Computed values

| Formula | Symmetry | Theory | Surface energy γ [J m-2] |
|---|---|---|---|
| TiGe2(021) surface | Cmcm | r2SCAN | 1.1 |
| LaOS(310) surface | Cmce | r²SCAN+rVV10 | 1.0 |